Simulation summary

Crystal	Case	Functional	Result
second transition state in the aqueous cleavage of the Si-O bond of Si(OPO(OH)2)(OSiH3)2-OSiH3 (a cluster model of SiO2) by HF	3 further explicit waters, etchant at 1 mol/L, associative path; at this point: H transfer	ωB97M-V/SMD//B3LYP-D4	Si-O Wiberg bond order (bond to the leaving group) 0.46; intrinsic atomic orbital charge on the central Si 1.91 e; intrinsic atomic orbital charge on the leaving O -0.91 e
second transition state for cleavage of the Si–O bond in the SiO2 cluster model Si(OSiH3)2(OH)-OSiH3 by NH2O⁻ in water	3 further explicit waters, etchant at 1 mol/L, associative path; at this point: Si-O forms	ωB97M-V/SMD//B3LYP-D4	Si-O Wiberg bond order (bond to the leaving group) 0.60; intrinsic atomic orbital charge on the central Si 1.81 e; intrinsic atomic orbital charge on the leaving O -1.03 e; Si-O Wiberg bond order (forming bond) 0.14